Computed values

Compound; Symmetry; Case; Functional; Remark; Result
unmodified rhodium (111); -; ordered monolayer of the alkyne C12H5F17 (R-C≡CH → RCC* + ½ H2, R = 1H,1H,2H,2H-perfluorodecyl), 1-molecule cell, 2.68 molecules/nm²; BEEF-vdW on rev-vdW-DF2 geometries; "this kind of calculation missed its lab check; such changes were mostly too negative"; work function change upon coating -0.02 eV
4H-SiC; P63mc; P on C's site next to Ti on Si's site, 4H polytype, charge 0, Cs but nearly C3v symmetry, atom: the defect's P, with 3 Si and 1 Ti as neighbours; RPBE at r²SCAN's lattice; -; highest local vibrational mode (LVM) frequency with only this atom allowed to move 446 1/cm
a Ge vacancy near the interface of pseudomorphic Ge on Si(001); -; 2.2 Å into the Ge from interface 1, at a site bonded to 4 Ge; r²SCAN; "one site in one model; the same calculation in HSE06 missed its lab check"; effective correlation energy U_eff at charge state -1 0.23 eV
amorphous In-Ga-Zn-O (In:Ga:Zn = 1:3:2); -; "O atom (bonded to 3 Ga; 2.81 Å from the defect) at an O vacancy holding two H (charge 0; as two H on metals; the missing O was bonded to 1 Ga and 3 Zn; nearest metals Zn at 1.7 Å, Zn at 2.0 Å, Ga at 2.3 Å, Zn at 2.9 Å and Ga at 3.2 Å)"; r²SCAN; "such values missed their lab check; a learned potential made the glass; the sign means little, as η is near 1"; "¹⁷O quadrupole coupling C_Q (eQV_zz/h) -3.65 MHz; asymmetry parameter η of the electric field gradient tensor 0.97"
cubic Y2O3; Ia-3; Al on Y's site next to interstitial H, charge +2, spin 1/2, on the Y site with 6 O at a mean 2.28 Å, about C1 symmetry, nucleus: Al with 4 O at 1.80 to 1.82 Å, part of the defect, 3.09 Å from the atom with the most spin; DD-PBE0 on HSE06 geometries; the sign means little, as η is near 1; ²⁷Al CQ 5.92 MHz
cubic strontium titanium trioxide; -; Rh incorporated on the Sr sublattice; r²SCAN with HSE06 band edges; a further charge may be stable; "highest stable charge state 3 e; lowest thermodynamically stable charge state -1 e"
LaCl3(10-10); -; ligand transfer Cl* + HCOOH → HCOO* + HCl, which hands HCOO to a top La atom (originally bonded to 8 Cl), 1.96 nm² cell; HSE06-D3(BJ)//r²SCAN+rVV10; not checked against measurements; "pre-reaction adsorption energy, negative for a bound state -1.08 eV; net reaction energy including product desorption, relative to the separated reactants -0.27 eV; ΔE_rxn (separated reactants → adsorbed products, before desorption) -0.54 eV; energy to desorb the gaseous product 0.26 eV"
SiMe2(NMe2)2 adsorbed on fluorinated bixbyite In2O3(111), with 3.4 bridging F per nm²; -; intact molecule, surface coverage 0.56 nm^-2; rev-vdW-DF2//r²SCAN+rVV10; "not checked against measurements; a bond of the surface opens"; adsorbate binding energy Eb (more negative = stronger binding) -1.11 eV
Ru(0001) (clean surface); -; "surface Ru atom (bonded to 9 Ru, and to C and Ru of the adsorbate; level with the adsorbate-free surface's top heavy atom) beside reacted Ru(EtCp)2 (rearranged), surface concentration Γ = 0.99 nm⁻²"; r²SCAN ΔSCF on r²SCAN+rVV10 geometries; "its lab check passed, but had no case like this; other products may be lower"; "Ru 3d5/2 binding energy (referenced to the Fermi level, calibrated to one measured line) 279.76 eV; ruthenium 3d5/2 core-electron binding energy shift (ΔCEBE) from the same level in the substrate -0.23 eV; initial-state Ru 3d5/2 chemical shift referenced to the substrate signal -0.20 eV; core-hole screening contribution to the Ru 3d5/2 BE shift relative to the substrate signal -0.03 eV"
clean β-Ga2O3(010) surface; -; "surface Ga atom (bonded to 4 O, and to Cl of the adsorbate; 0.3 Å below the adsorbate-free surface's top heavy atom) beside reacted HfCl4 (split into Cl3Hf (on Ga and O) and Cl (on Ga)), surface concentration Γ = 0.73 nm⁻²"; HSE06 ΔSCF on r²SCAN+rVV10 geometries; "its lab check passed, but had no case like this; the surface is metastable, as it has a lower form; its calibration, in a metal, may not carry over; other products may be lower"; Ga 2p3/2 binding energy (referenced to the vacuum level of the adsorbate-free surface, calibrated to one measured line) 1123.35 eV
anatase TiO2(001) following replacement of oxygen by fluorine on the bare surface, 7.0 O/nm² removed and 2 F added per O; -; reaction O(surface) + 2 HF(g) → 2 F(surface) + H2O(g), periodic surface cell, 1.28 nm² in area; HSE06//r²SCAN+rVV10; "not checked against measurements; the starting surface has a lower form"; "mean differential reaction energy over the range from zero to this coverage -1.71 eV; avg. reaction energy, initial coverage 5.5 nm⁻², final coverage as stated -1.21 eV"
amorphous In-Ga-Zn oxide (In:Ga:Zn = 3:2:1); -; "O atom (bonded to 3 In; 2.82 Å from the defect) at an O vacancy holding one H (charge -1; as H on metal; the missing O was bonded to 4 In; nearest metals In at 1.9 Å, In at 2.1 Å, In at 2.4 Å, In at 2.9 Å and Ga at 3.5 Å)"; r²SCAN; "not checked against measurements; a learned potential made the glass; it may ionize in a larger cell; metals trap two of the electrons, and in HSE06 such forms are almost never as stable as charge +1; without the cell's charged background, about 0.2 eV higher per unit of positive charge; with the core hole its sign may differ"; "initial-state O 1s binding energy relative to the average for oxygen in the defect-free film -0.32 eV; defect-induced initial-state shift in the O 1s binding energy of the same atom 0.09 eV"
OsAl; #221; vacancy-mediated Zn diffusion, Al-substitutional, in a pair with V_Al, rich limits at Δμi = 0 or zero vacancy formation energy, whichever is reached first, without other compounds; r²SCAN; "this method missed its lab check; an upper bound; diffusion in real samples may be far faster"; "activation energy of diffusion with equilibrium vacancies, Os-rich 6.03 eV; activation energy of diffusion with equilibrium vacancies, Al-rich 6.92 eV"
zirconium(IV) silicate; #141; S incorporated on the O sublattice, μi = μi(pure element) for every species; HSE; not checked against measurements; "ΔHf (EF = E_VBM + Eg/2) 5.34 eV; favored charge state for the Fermi level at the gap center 0.00 e; formation energy at the VBM for charge state +4 -1.14 eV; formation energy at the VBM for charge state +2 1.78 eV; formation energy at the VBM for charge state 0 5.34 eV"
amorphous In-Ga-Zn-O (In:Ga:Zn = 5:1:6); -; "O atom (bonded to 2 In and 1 Zn; to 3 In and 1 Zn without the defect; 2.76 Å from the defect) at an O vacancy with one H 3.2 Å away (charge -1; as H on metal; the missing O was bonded to 1 In, 1 Ga and 1 Zn; the metals nearest to the vacant site are In at 1.7 Å, In at 2.0 Å, In at 2.3 Å, Zn at 2.3 Å and Zn at 3.7 Å)"; r²SCAN; "not checked against measurements; a learned potential made the glass; the structure isn't a minimum in HSE06; metals trap two of the electrons, and in HSE06 such forms are almost never as stable as charge +1; without the cell's charged background, about 0.2 eV higher per unit of positive charge; with the core hole its sign may differ"; "initial-state O 1s binding energy relative to the average for oxygen in the defect-free film -0.50 eV; defect-induced initial-state shift in the O 1s binding energy of the same atom -0.03 eV"
the aqueous cleavage of the Si-Si bond of SiH2-Si on an edge of a ten-atom cage cut from silicon and capped with H, as on a (100) face (a cluster model of silicon) by HF; -; 3 further explicit waters, etchant at 1 mol/L, associative path; ωB97M-V/SMD//B3LYP-D4; "this method missed its lab check; no saddle was found, so a constrained structure stands in for it"; electronic energy of TS2 (Si–Si bond cleavage) relative to separated reactants 37.0 kJ mol⁻¹
monoclinic HfO2(-111) hydroxylated to 2.3 bridged and 2.3 terminal OH groups/nm²; -; "F atom (bonded to Ta, and to Hf of the surface; F-Ta 2.19 Å, F-surface Hf 2.10 Å) of intact adsorbed TaF5, surface concentration Γ = 0.76 nm⁻²"; r²SCAN+rVV10; "partly dissociated, with a bond stretched by over 18%; a bond of the surface opens"; height relative to the topmost heavy atom of the surface before adsorption 0.0 Å
hexagonal boron nitride; -; complex of O incorporated on the N sublattice and Si incorporated on the B sublattice, at the measured lattice, charge -1, spin 1/2, about C1 symmetry, nucleus: B with 3 N at 1.43 to 1.46 Å, 2.98 Å from the atom with the most spin; PBEsol on HSE06 geometries; this charge is never the stable one; "¹¹B Fermi contact term A_iso 1.33 MHz; ¹¹B anisotropic hyperfine constant b (A∥ = a + 2b) 2.51 MHz; ¹¹B quadrupolar coupling constant CQ 3.31 MHz; Voronoi spin population of the atom 0.052 electrons"
w-aluminium nitride; -; complex of Ge incorporated on the Al sublattice and O incorporated on the N sublattice, charge +1, spin 1/2, about Cs symmetry, nucleus: N with 1 Ge at 1.89 Å and 3 Al at 1.90 to 1.93 Å, 1.89 Å from the atom with the most spin, mean of 2 alike; r²SCAN on HSE06 geometries; "this charge is never the stable one; in a test radical the isotropic part was over 25% off the all-electron value"; "isotropic ¹⁴N hfcc 27.5 MHz; ¹⁴N anisotropic hyperfine constant b (A∥ = a + 2b) 4.59 MHz"
scission of surface-bound Ir(C2H4)2 into surface-bound Ir(C2H4) and C2H4 on Ir(100); -; -; harmonic transition-state theory on r²SCAN+rVV10//rev-vdW-DF2; the same calculation in rev-vdW-DF2 missed its lab check on barriers; log10 of the backward rate constant in site⁻¹ s⁻¹ at 300 °C and unit coverages 9.0
hydroxylated Al2O3(0001) of the α phase, with 15.3 bridging OH groups per nm²; -; "reaction O-ZrCl3* + H2O → O-ZrCl2(OH)* + HCl (co-reactant's ligand exchange; following O-H* + ZrCl4 → O-ZrCl3* + HCl; the grafted Zr is bonded to one O and two OH of the surface), simulation box cross-sectional area: 1.37 nm2"; transition-state theory on r²SCAN+rVV10; "this method missed its lab check on barriers; the products lie above the transition state"; "lg(r/s⁻¹) per vacant site for reaction from the gas phase at 100 °C and 1 Torr 4.0; lg(r/s⁻¹) per vacant site for reaction from the gas phase at 200 °C and 1 Torr 3.8; lg(r/s⁻¹) per vacant site for reaction from the gas phase at 300 °C and 1 Torr 3.8; lg(r/s⁻¹) per vacant site for reaction from the gas phase at 400 °C and 1 Torr 3.8; log10 of the first-order rate constant in s⁻¹ for barrier crossing from the adsorbed state at 100 °C 4.4; log10 of the first-order rate constant in s⁻¹ for barrier crossing from the adsorbed state at 200 °C 6.3"
reaction MoOCl4(g) + 7/3 SiH3CH3(g) → MoSi2(s) + 1/3 SiCl3CH3(g) + CO(g) + 3 H2(g) + CH4(g) + 3 HCl(g); -; -; rev-vdW-DF2; this method missed its lab check, putting depositions too far uphill; "ΔE_rxn (electronic) 0.37 eV; Gibbs reaction energy at 200 °C, all gases at 1 bar each -2.73 eV; Gibbs reaction energy at 300 °C, all gases at 1 bar each -3.30 eV; Gibbs reaction energy at 400 °C, all gases at 1 bar each -3.87 eV"
alpha-quartz silicon(IV) oxide; #154; complex of an O monovacancy and a H interstitial, total magnetic moment 0 μB for q = +1 and 1 μB for q = 0; HSE; one charge is never the lowest (negative U); "mass-weighted lattice relaxation ΔQ between the +1 and 0 charge states 9.31 amu^½ Å; peak atomic displacement for the +1/0 charge-state pair 0.82 Å"
gaseous Co(CO)2(NO)(OH2); -; name: aquadicarbonyl(nitrosyl)cobalt; binary-encounter-Bethe (BEB) theory on Hartree-Fock orbitals with an ωB97M-V threshold; "not checked against measurements; its ionization threshold is unsure; Hartree-Fock's electronic state differs from DFT's, so it's rougher; spin-contaminated"; "electron collisional ionisation rate coefficient in a Maxwellian plasma with kT_e = 2 eV 4.3e-16 m³/s; electron collisional ionisation rate coefficient in a Maxwellian plasma with kT_e = 3 eV 2.5e-15 m³/s; electron collisional ionisation rate coefficient in a Maxwellian plasma with kT_e = 5 eV 1.3e-14 m³/s"
amorphous La2O3; -; reaction La-O + HCl → La-Cl + H-O of one molecule with one La-O bond, at one 2.46 Å bond picked as typical, with the attacked La bonded to 7 O, and the leaving O to 4 La at angles of 104°, 106° and 135° to the bond; PBE0-D3(BJ) on r²SCAN+rVV10 geometries; a learned potential made the glass; calculated zone-center band gap of the bare supercell before adding the molecule 5.51 eV
MgO; Fm-3m; B on Mg's site next to Sc on Mg's site, charge +2, Cs symmetry, local vibrational mode: the 3rd highest of 4, mostly of atoms other than the defect's B; r²SCAN; -; "proportion of the vibrational mode's kinetic energy carried by an O neighbour 1.41 Å away from the B of the defect (greatest share of 3 such neighbours) 0.32; fraction of the mode's kinetic energy on an O atom 1.41 Å from the defect's B (2nd largest fraction among 3 such atoms) 0.31; mode kinetic energy fraction on O at 1.41 Å from the defect B atom (3rd highest value among 3 such neighbors) 0.31; fraction of the mode's kinetic energy localized on the defect's B atom 0.04"
clean rutile SnO2 (110) surface; -; ordered monolayer of the phosphonic acid C2H7O3P (R-PO(OH)2 → RPO3H* + H*, R = ethyl, H* on a surface anion), 1-molecule cell, 2.33 molecules/nm²; rev-vdW-DF2; "this kind of calculation missed its lab check; sensitive to the slab's thickness; such changes were mostly too negative; protons moved, so the layer isn't quite the equation's product"; ΔΦ (vacuum level shift, no band bending) -1.39 eV
amorphous In-Ga-Zn-O (In:Ga:Zn = 4:1:1); -; "O atom (bonded to 3 In and 1 Ga; 3.53 Å from the defect) at interstitial H (charge -1; as a hydroxyl; nearest metals Zn at 2.4 Å, In at 2.7 Å, In at 3.1 Å, Ga at 3.1 Å and Ga at 3.2 Å)"; HSE06 on r²SCAN geometries; "such values missed their lab check; a learned potential made the glass; it may ionize in a larger cell; metals trap two of the electrons, and in HSE06 such forms are almost never as stable as charge +1; includes a lasting rearrangement of the glass"; ¹⁷O quadrupole coupling C_Q (eQV_zz/h) -2.57 MHz
wurtzite zinc monoxide; #186; complex of N incorporated on the O sublattice and a Zn monovacancy, total magnetic moment 2 μB for q = -1 and 1 μB for q = -2; r²SCAN + one-dimensional multiphonon theory with HSE06 coupling; "one charge is never the lowest (negative U); from an extrapolated curve; other routes probably dominate; depends on where the coupling is taken; such values missed their lab check badly, and real capture can be far faster"; hole-capture cross section of the -2 charge state at room temperature, direct multiphonon process 6.9e-16 cm²
lone Si ad-atom on Pt(111); -; -; RPBE; the same calculation in r2SCAN+rVV10 missed its lab check on barriers; minimum activation energy for surface diffusion by hopping 0.329 eV
amorphous In-Ga-Zn-O (In:Ga:Zn = 1:4:1); -; "O atom (bonded to 1 In, 1 Ga and 1 Zn; 3.74 Å from the defect) at an O vacancy (charge 0; the missing O was bonded to 1 In and 2 Ga; nearest metals Ga at 1.3 Å, In at 1.9 Å, Ga at 2.0 Å, Zn at 3.3 Å and Ga at 3.4 Å)"; r²SCAN; "such values missed their lab check; a learned potential made the glass"; "¹⁷O quadrupole coupling C_Q (eQV_zz/h) 5.44 MHz; asymmetry parameter η of the electric field gradient tensor 0.66"
Ga DB backed by three N atoms near the GaN(0001)/HfO2 interface; -; 0.7 Å into the GaN from interface 1, the Ga face, (0001), of GaN against HfO2, total charge 0, reaction: Ga-H + H′2 → Ga-H′ + HH′; HSE06 + transition-state theory with a kT/h prefactor; "one path at one site in one model; not checked against measurements"; "base-10 logarithm of the zero-point-corrected forward rate in s⁻¹ at 125 °C -5.2; base-10 logarithm of the zero-point-corrected forward rate in s⁻¹ at 400 °C 2.4; log10 k_−1 (k_−1 in s⁻¹, reverse step, ZPE-corrected) at 125 °C -5.2; log10 k_−1 (k_−1 in s⁻¹, reverse step, ZPE-corrected) at 400 °C 2.4"